DFT results

compound	space group	functional	V/N [Å3/atom]
ZrTi2N4	Cmcm	PET-OMat-S (machine-learned potential)	10.5